Simulation summary

hybrid DFT (HSE06) run on BaAgCrTe₃ in P2₁/m finished: net magnetization = 0.50 μB/atom
DFT (PBEsol) run on GdH2O2Cl in P21/m, neutral H vacancy (site 2 of 2), 24-atom cell finished: average outward breathing displacement of the defect's nearest neighbours = 0.185 angstrom, largest displacement magnitude among host-lattice atoms = 0.185 angstrom
DFT (r2SCAN) run on Ir₂Pt₆GeSi₇ in Pm, neutral Si vacancy defect (site 2 of 7), 32-atom supercell, referenced to the pure elements finished: E_f = 1.79 eV
r²SCAN0 run on lead tetragermanate in P6̄c2 finished: theoretical E_gap = 5.85 eV
DFT (PBEsol) run on NiCr₂TiO₆ in R3, Bi dopant on a Ti site, sublattice concentration 1/4 finished: energy of substitution = 6.81 eV
DFT (r2SCAN) run on Nb₂MnSi₂ in P4/mbm (remark: not the ground state) finished: a-axis length = 6.498 angstrom, unit-cell parameter c = 3.558 angstrom, density ρ = 6.565 g/cm³, avg. NN distance r_NN = 2.475 angstrom, shortest nearest-neighbor distance = 2.363 angstrom
DFT (r2SCAN) run on FrRuF₆ in R3̄m, neutral native F interstitial, 24-atom supercell, referenced to the pure elements finished: E_f = 0.88 eV
rSCAN run on Mg₃PdGa₂Al₃ in P31m, neutral Mg vacancy defect, 27 atoms per supercell finished: average DOS within approximately ±0.4 eV of the Fermi level = 0.354 states/eV per atom
hybrid DFT (HSE06) run on PtAgO2 in C2/m, (010) surface, 7.7 Å film (remark: doubtful: it includes the strain energy of another functional's geometry) finished: surface formation energy = 2.06 J m-2
DFT (r2SCAN) run on La₂Cr₂CSi₂ in I4/mmm finished: volume = 18.9 Å^3/atom
HSE03 run on Pd6Ge2Sb in P-62m finished: theoretical E_gap = 0.00 eV
r²SCAN+rVV10 run on ZrTi₃Ni₄Ge₄ in P4̄3m finished: harmonic mean of the directional hole effective masses = 0.737 m_0, mixing energy relative to TiNiGe and ZrNiGe in the F4̄3m structure = 17.31 meV atom⁻¹